DFT results

compound; space group; theory; unit-cell parameter a [Å]; c [Å]
Al3CoTi2; P63/mmc, #194; PBEsol; 5.067; 7.815